Calculated properties

When GaRbAsH in P3m1 is calculated with r²SCAN (remark: doubtful), the hole effective mass m_h* harmonically averaged over directions is 0.177 m_0.
We ran r²SCAN on Zn4SeTe3 in R3m and found that its hole effective mass m_h* harmonically averaged over directions is 0.244 m_0.
When HfAg3NaS4 in P-43m is calculated with MVS, the hole effective mass m_h* harmonically averaged over directions is 0.823 m_0.
When Be2Mg3Se5 in R3m is calculated with rev-vdW-DF2, the hole effective mass m_h* harmonically averaged over directions is 0.551 m_0.
When Tl2ICl in Amm2 is calculated with optB88-vdW, the hole effective mass m_h* harmonically averaged over directions is 0.377 m_0.
We ran r2SCAN+SOC on Ga2Sr2Si2PN5 in P1 and found that its hole effective mass m_h* harmonically averaged over directions is 1.196 m_0.
We ran r²SCAN on TlPSSe2 in Immm (remark: doubtful) and found that its hole effective mass m_h* harmonically averaged over directions is 0.925 m_0.
When NbTaAg2Cs4Se8 in F222 is calculated with r²SCAN, the hole effective mass m_h* harmonically averaged over directions is 1.471 m_0, the modulus of rigidity (Hill average) is 6.82 GPa, the Young's modulus (Voigt–Reuss–Hill average) is 17.73 GPa, the max. Γ phonon freq. (computed cell) is 316.1 cm^-1, the formation energy referenced to the Fddd phases of Cs2AgNbSe4 and Cs2AgTaSe4 is 0.020 meV atom⁻¹ and the Poisson's ratio from the Hill-averaged bulk and shear moduli is 0.300.
When TlCaSbI4Br2 in C2 is calculated with r²SCAN, the hole effective mass m_h* harmonically averaged over directions is 1.605 m_0.
We ran r²SCAN on Be2LiKP2 in P-3m1 and found that its hole effective mass m_h* harmonically averaged over directions is 0.437 m_0.
We ran r²SCAN on K2MgCdP2 in P-4m2 (remark: doubtful) and found that its hole effective mass m_h* harmonically averaged over directions is 0.620 m_0.
We ran GGA-PBEsol on Rb3CsBr8 in Cm (remark: doubtful) and found that its hole effective mass m_h* harmonically averaged over directions is 0.581 m_0.
When titanium orthosilicate in I-4m2 is calculated with SCAN (remark: doubtful), the hole effective mass m_h* harmonically averaged over directions is 1.632 m_0.
We ran r²SCAN on InTlK2O4 in P2/m (remark: doubtful) and found that its hole effective mass m_h* harmonically averaged over directions is 1.385 m_0.
When PbMgCs2Se4 in I-42m is calculated with r²SCAN, the hole effective mass m_h* harmonically averaged over directions is 0.690 m_0.
When CdCs2O2 in I4/mmm is calculated with r²SCAN (remark: doubtful), the hole effective mass m_h* harmonically averaged over directions is 1.959 m_0.